{"compound": "the gas-phase dissociative ionization e⁻ + Ir(CO) → Ir⁺ + CO + 2 e⁻", "method": "r²SCAN-D4//ωB97X-D3(BJ)", "remark": "not checked against measurements; a ground state's spin is unsure", "thermochemical threshold energy at 0 K [eV]": 11.98}
{"compound": "the aqueous equilibrium [SbF(OH)2(H2O)] + HF ⇌ [SbF2(OH)(H2O)2]", "method": "ωB97M-V/C-PCM//B3LYP-D4 with no outer waters", "remark": "not checked against measurements, and ωB97M-V/SMD's mean absolute error on binding constants is 8.1 log units", "log10 of the equilibrium constant at 25 °C": 5.0}
{"compound": "fluorinated (010)-oriented beta-phase Ga2O3, fluorine areal density 11.6×10¹⁴ cm⁻²", "system": "reaction Ga(CO)* + 3 F* → Ga vacancy + GaF3(CO)(g) at a top Ga atom (originally bonded to 3 F and 2 O), 1.37 nm² cell", "method": "rev-vdW-DF2//r²SCAN+rVV10", "remark": "not checked against measurements; the surface is metastable, as it has a lower form", "desorption energy of the etch product [eV]": 4.18}
{"compound": "alpha-quartz silica", "space_group": "P3_221", "system": "defect pair of an oxygen interstitial and an oxygen interstitial, charge +1, C1 but nearly C2 symmetry, local vibrational mode: the only one, mainly a stretch of O-O", "method": "PBEsol at r²SCAN's lattice", "remark": "its lab check passed, but had no case like this", "harmonic wavenumber [cm-1]": 1666}
{"compound": "amorphous oxide with a metal composition of In:Ga:Zn = 4:2:3", "system": "O atom (bonded to 1 In, 1 Ga and 1 Zn; 3.36 Å from the defect) at an O vacancy holding one H (charge +1; as H on metal; the missing O was bonded to 2 In and 2 Zn; nearest metals In at 2.0 Å, Zn at 2.2 Å, In at 2.3 Å, Zn at 2.6 Å and In at 3.4 Å)", "method": "DFT (r2SCAN)", "remark": "not checked against measurements; a learned potential made the glass; without the cell's charged background, about 0.2 eV higher per unit of positive charge; with the core hole its sign may differ", "initial-state O 1s binding-energy shift (relative to its element's mean in the defect-free film) [eV]": -0.28, "initial-state O 1s binding-energy shift (relative to the same atom without the defect) [eV]": 0.11}
{"compound": "transition state 2 for aqueous-phase rupture of the Ge–O bond by H₂O in a GeCl3-OGeH3 cluster representing GeO2", "system": "3 further explicit waters, in pure water, associative path; at this point: H transfer", "method": "B3LYP-D4/C-PCM", "Ge-O distance (bond to the leaving group) [Å]": 1.782, "magnitude of the imaginary frequency [cm-1]": 563}
{"compound": "onefold-coordinated O dangling bond (one Si neighbour) near the interface of SiO2 on Si(001), model 3", "system": "5.4 Å into the amorphous SiO2 from interface 1", "method": "hybrid DFT (HSE06)", "remark": "one site in one model; one charge is only metastable; this method missed its lab check", "transition level above valence band of Si (0/-1) [eV]": -0.10}
{"compound": "the reaction AlH(CH3)2F* + IrF5* → Al(CH3)2F* + IrHF5* on Al/Ir-terminated IrAl(110)", "method": "RPBE//rev-vdW-DF2", "remark": "this method puts whole depositions too far uphill; a bond is so stretched that an adsorbate may be little more than its pieces", "reaction energy (each species adsorbed separately) [eV]": 0.87}
{"compound": "Hf0.5Zr0.5O2:Ti (Pca2₁, Ti on 6.25% of cation sites)", "system": "clamped to the polar phase's (001) plane at 0% biaxial strain, in its own lowest orientation, one quasi-random Hf15Zr15Ti2O64 cell", "method": "DFT (r2SCAN)", "remark": "not checked against measurements", "shortest edge of the pseudocubic cell [Å]": 5.031, "middle edge of the pseudocubic cell [Å]": 5.065, "longest edge of the pseudocubic cell [Å]": 5.265}
{"compound": "V_O in amorphous In-Ga-O (In:Ga = 3:1 at. ratio)", "system": "mean over 6 sites with 4 In around the O site", "method": "hybrid DFT (HSE06)", "remark": "a learned potential made the glass; probably too shallow; leaves out levels buried in the valence band; some of its traps are shallow in r2SCAN, and may ionise in a larger cell", "filled Kohn-Sham defect level relative to the conduction band minimum (charge 0) [eV]": -0.83}
{"compound": "NH2/H-terminated AlN(10-10) (one NH2 on each top-layer Al, one H on each top-layer N)", "system": "C atom (in C4H10AlO; bonded to H, O and 2 C) of the adsorbed product of the step N-H* + AlMe2(OiPr) → N-AlMe(OiPr)* + CH4, coverage 1.08 per nm²", "method": "r²SCAN ΔSCF on r²SCAN+rVV10 geometries", "remark": "its lab check passed, but had no case like this; the product may have lower forms", "core-level C 1s binding energy (from the vacuum level of the adsorbate-free surface, calibrated to one measured line) [eV]": 290.87}
{"compound": "stepwise complex formation reaction [TiF2(H2O)4]²⁺ + F⁻ ⇌ [TiF3(H2O)3]⁺ + H2O in aqueous medium", "method": "LC-ωPBE-D3(BJ)/SMD//B3LYP-D4 with no outer waters", "remark": "the same calculation in ωB97M-V/SMD missed its lab check; the method's mean absolute error on like measurements is 8.8 log units", "log10 of the binding constant at 25 °C": 30.8}
{"compound": "single molybdenum adatom on copper (100) subjected to 3% in-plane biaxial compression", "method": "r²SCAN+rVV10", "distance to the nearest Cu atom (at the easiest hop's saddle) [Å]": 2.50, "height above the clean surface's outermost atom (at the easiest hop's saddle) [Å]": 2.07, "Bader charge (at the easiest hop's saddle) [e]": 0.37, "magnitude of its Hirshfeld spin moment (at the easiest hop's saddle) [μB]": 4.35}
{"compound": "substrate-free Hf0.5Zr0.5O2 film 8 cation layers thick, cut parallel to the (-101) plane of the monoclinic P21/c crystal", "system": "Hf and Zr in alternate planes, with 2 H2O taken up on each face per 35 Å² cell", "method": "one-shot HSE06 on r²SCAN+rVV10 orbitals and geometries", "remark": "this method missed its lab check; sensitive to the arrangement of H; the k-mesh can miss a band edge", "ionisation energy (from the bulk band edge, mean of both faces) [eV]": 7.33}
{"compound": "NH3 adsorbed on bare InP(110)", "system": "coverage 0.68 per nm², intact", "method": "rev-vdW-DF2//r²SCAN+rVV10", "remark": "the same calculation in r2SCAN+rVV10 missed its lab check", "adsorption energy (negative if bound) [eV]": -1.11}
{"compound": "indium antimonide (InSb)", "space_group": "F-43m", "system": "As_In at the (111) intrinsic stacking fault, charge 0", "method": "r²SCAN (VASP)", "relaxation volume (far from the fault) [Å³]": -0.5}
{"compound": "monoclinic zirconia", "space_group": "P2_1/c", "system": "copper replacing zirconium, charge +2, spin 3/2, about C1 symmetry, nucleus: Zr with 7 O at 2.04 to 2.36 Å, 2.36 Å from the atom with the most spin", "method": "PBEsol on HSE06 geometries", "remark": "hardly checked against measurements for such a metal; a lower, rearranged state exists; the ground state is unsure; the isotropic part lacks core polarization", "axial ⁹¹Zr hyperfine coupling b (A∥ = a + 2b) [MHz]": -0.17}
{"compound": "otherwise H-covered GaN(0001)", "system": "reaction GaH(g) + NH2* → NH(GaH2)* (insertion in a surface bond) at a surface Ga atom, H on three top atoms in four, a neighbouring Ga bears H, 1.05 nm² cell", "method": "r²SCAN+rVV10", "remark": "not checked against measurements; the surface rearranged as it relaxed", "adsorption energy before reaction (negative if bound) [eV]": -3.13, "reaction energy (from the separated reactants to the product) [eV]": -2.27}
{"compound": "the first transition state in the aqueous cleavage of the Si-N bond of Si(NHSiH3)2(OH)-NHSiH3 (a cluster model of silicon nitride) by HF with acetic acid", "system": "3 further explicit waters, etchant at 1 mol/L, its parts already together, associative path; at this point: Si-F forms", "method": "ωB97M-V/SMD//B3LYP-D4", "Si-N Wiberg bond order (bond to the leaving group)": 0.55, "intrinsic atomic orbital charge on the central Si [e]": 1.80, "intrinsic atomic orbital charge on the leaving N [e]": -0.96, "Si-F Wiberg bond order (forming bond)": 0.12}
{"compound": "gaseous FeH2⁺", "system": "quartet, rearranged, cation of: iron dihydride", "method": "ωB97X-D3(BJ)", "harmonic wavenumber (mode 1 of 3 in ascending order) [cm-1]": 1004, "harmonic wavenumber (mode 2 of 3 in ascending order) [cm-1]": 1129, "harmonic wavenumber (mode 3 of 3 in ascending order) [cm-1]": 3803}
{"compound": "isolated neutral H–Hg atom pair", "system": "lowest electronic state found, relative to the separate atoms", "method": "scalar-relativistic Hartree-Fock", "remark": "not checked against measurements", "interaction energy (0.3 Å apart) [eV]": 538.4, "interaction energy (0.35 Å apart) [eV]": 372.9, "interaction energy (0.4 Å apart) [eV]": 264.9, "interaction energy (0.45 Å apart) [eV]": 191.4, "interaction energy (0.5 Å apart) [eV]": 140.3, "interaction energy (0.6 Å apart) [eV]": 78.30}
{"compound": "amorphous In-Ga-Zn oxide (In:Ga:Zn = 2:1:1)", "system": "Ga atom (bonded to 4 O; 2.67 Å from the defect) at interstitial H (charge +1; as a hydroxyl; nearest metals Zn at 2.5 Å, In at 2.5 Å, In at 2.6 Å, Ga at 2.7 Å and In at 3.1 Å)", "method": "LAK on r²SCAN geometries", "remark": "such values missed their lab check; a learned potential made the glass", "quadrupole coupling C_Q of ⁷¹Ga [MHz]": 14.4}
{"compound": "clean W(110)", "system": "one impact of a neutral 15 eV Ar atom, incident along the normal, aimed at a point 0.1 Å from the highest W atom, on a line that passes 0.10 Å from W at the top and 1.48 Å from W 2.1 Å below the top, slab at 0 K, depths below the host's highest atom, negative above it", "method": "r²SCAN molecular dynamics", "remark": "one trajectory, not a mean", "kinetic energy of the projectile (at 1.3 fs) [eV]": 15.02, "kinetic energy of the projectile (at 8.9 fs) [eV]": 15.00, "kinetic energy of the projectile (at 16.6 fs) [eV]": 14.90, "kinetic energy of the projectile (at 24.3 fs) [eV]": 14.08, "kinetic energy of the projectile (at 34.8 fs) [eV]": 2.19, "kinetic energy of the projectile (at 36.4 fs) [eV]": 0.41}
{"compound": "SiO2 glass with six Si atoms per OH group (represented by Si36O75H6)", "system": "one triplet O2 molecule, at one cell's lowest site, centred 2.9 Å from the nearest atom of the undisturbed glass, closest contact O to H 2.89 Å", "method": "r²SCAN on r²SCAN+rVV10 geometries", "remark": "not checked against measurements; the glass is a bond-switching model; the search can miss sites where the gas takes an electron or reacts", "solution energy (from the free gas, negative if bound) [eV]": -0.09}